First-principles data

Formula & Space group & System & Method & Electron work function [eV] & experiment \\
\hline
V & Im-3m & (110) surface & r2SCAN & 4.87 & V (Im-3m): work function 4.3 eV (bulk) \\